First-principles data

Q: What does r2SCAN give for the (001) face of In3Se2S2 (space group C2/m) (film 19.9 angstroms in thickness)?
A: The mean nearest-neighbour (NN) spacing is 2.672 Å, the slab thickness between the outermost nuclei is 18.51 Å and the min. internuclear distance is 2.588 Å.